Crystal; Space group; System; Functional; Remark; Result; measured
Rb2BrI; P4/mmm; neutral Br(I) defect, 32-atom simulation cell, with respect to the elemental phases; DFT-PBEsol; -; defect formation enthalpy ΔH_f -0.48 eV; -
corundum-type diindium trioxide; R-3c; (0001) face, 4.9 Å thick film; PBE+D3(BJ); -; VBM depth below vacuum 5.57 eV; In2O3 (Ia-3): ionisation energy = 8.15 eV
HfZrN2F2; P-4m2; -; DFT-PBEsol; -; "length of lattice vector a 3.625 angstrom; cell parameter along the c axis 5.129 angstrom"; -
Cu2TlTe2; I4/mmm; (101) face, 7.8 Å thick film; DFT-PBE; -; γ_surf 0.17 J/m²; -
Nb2WMo; Cmmm; (010) surface, 6.8 Å film; DFT (LDA); -; vacuum work function 4.92 eV; -
InAl4Sb5; P1; neutral v(Sb) defect (site 3 of 5), 30-atom simulation cell; hybrid DFT (HSE06); doubtful: the step to a band edge, which was taken from another method's bands, may not hold here; calculated E_LUMO − E_HOMO 0.000 eV; -
Be3CdS2Te2; R3m; (11-20) face, 3.9 Å thick film; DFT-PBE; -; "avg. NN distance r_NN 2.200 angstrom; extent of the slab's atomic coordinates along the surface normal 2.591 angstrom; shortest nearest-neighbor distance 2.004 angstrom"; -
Ga2AlPAs2; I-4m2; (100) face, 7.9 Å thick film; HSE06@PBE; -; calculated minimum vertical band gap 2.272 eV; -